Calculated properties

Compound; Functional; Remark; log10 of the maximum achievable doping in cm⁻³
SnO grown in a hydrogen ambient (10^−2.5 bar, 400 °C, anion share 1) with Li at a doping level of 10^20.1 cm⁻³ and given a post-growth anneal at 275 °C; VASP (PBEsol with hybrid band edges); "hydrogen from H2 or its compound with the anion, whichever gives it the lower chemical potential; in holes, at the solubility limit"; 18.41